First-principles data

Q: What does MACE-MPA-0 (machine-learned potential) give for AlBiFe2O6 (R3)?
A: The bulk modulus is 155 GPa.

Task: estimate the PET-OMAD-S (machine-learned potential) result for PtInAl (F-43m).
Answer: bulk modulus 113 GPa